## TiGe3O8 (P2/m)
DFT-r2SCAN results
mean atomic volume: 9.6 Å3/atom

## MgInAlSe4 (I-4)
DFT-r2SCAN results
mean atomic volume: 27.5 Å3/atom

## orthorhombic Ca3MgSr2Ba6 (Imm2), [100] axis strained uniaxially by -0.75%
DFT-r2SCAN results
mean atomic volume: 52.5 Å3/atom

## LT-PtTiGe, biaxial ε_∥ = +3%, (110) plane
TPSS results
mean atomic volume: 18.2 Å3/atom

## AgAuS (P21/m)
rVV10 results
mean atomic volume: 23.3 Å3/atom

## trigonal WPbRaO6 (P312)
DFT-r2SCAN results
mean atomic volume: 17.1 Å3/atom

## tetragonal GaFeGe (P4/nmm)
vdW-DF3-opt1 results
mean atomic volume: 14.1 Å3/atom

## rhombohedral In5N4P (R3m), [0001] axis strained uniaxially by -2.25%
DFT-PBEsol results
mean atomic volume: 17.0 Å3/atom

## rhombohedral Sn2AsSe (R-3m)
DFT-HSE06 results
mean atomic volume: 25.1 Å3/atom

## orthorhombic Al9NbTaMo (Fmm2)
DFT-HSE06 results
mean atomic volume: 15.4 Å3/atom

## trigonal Ni2LaMgP2 (P-3m1), biaxial ε_∥ = -1.5%, (11-20) plane
DFT-PBEsol results
mean atomic volume: 15.3 Å3/atom

## trigonal AlGa2N3 (P3m1), [0001] axis strained uniaxially by +3%
rVV10 results
mean atomic volume: 11.8 Å3/atom